Calculated properties

Within r²SCAN+U, monoclinic SnW7Si16O48 in #5 (remark: the magnetic order is undecided) is found to have a maximum magnetic moment on an individual atom of 0.92 μB, a μ0M of 0.18 T and a FM stabilisation energy against the most favourable competing order of 0.0 meV per magnetic atom.
Within r²SCAN0, Ga7Ru(BF4)8 in P1 (remark: the magnetic order is undecided) is found to have a maximum magnetic moment on an individual atom of 2.50 μB and a μ0M of 0.05 T.
orthorhombic samarium indium telluride (Sm5In2Te2) in #64 was studied in r²SCAN+rVV10 (remark: 4f moments left out), where its maximum magnetic moment on an individual atom equals 0.34 μB, its μ0M equals 0.13 T, its unsigned degree of spin polarisation at EF equals 68 % and its FM stabilisation energy against the most favourable competing order equals 10 meV per magnetic atom.
Within GGA-PBEsol, cubic intermetallic UCo2 in #227 is found to have a maximum magnetic moment on an individual atom of 0.68 μB, a μ0M of 0.18 T, an unsigned degree of spin polarisation at EF of 30 % and a FM stabilisation energy against the most favourable competing order of 15 meV per magnetic atom.
Within r²SCAN, MnGe2 in I4/mcm is found to have a maximum magnetic moment on an individual atom of 2.70 μB, a μ0M of 0.00 T, an unsigned degree of spin polarisation at EF of 0.00 % and a FM stabilisation energy against the most favourable competing order of -18 meV per magnetic atom.
Within r²SCAN, orthorhombic yttrium gallium silicide (Y4Ga3Si) in #25 (remark: the magnetic order is undecided) is found to have a maximum magnetic moment on an individual atom of 0.12 μB, a μ0M of 0.08 T, an unsigned degree of spin polarisation at EF of 7 % and a FM stabilisation energy against the most favourable competing order of 11 meV per magnetic atom.
Within r²SCAN+U+rVV10, CrTi2O6 in P-31m is found to have a maximum magnetic moment on an individual atom of 2.07 μB, a μ0M of 0.26 T, an unsigned degree of spin polarisation at EF of 100 % and a FM stabilisation energy against the most favourable competing order of 60 meV per magnetic atom.
orthorhombic lithium chromium titanium oxide (LiCrTiO4) in #74 was studied in r²SCAN, where its maximum magnetic moment on an individual atom equals 2.36 μB, its μ0M equals 0.00 T and its FM stabilisation energy against the most favourable competing order equals -35 meV per magnetic atom.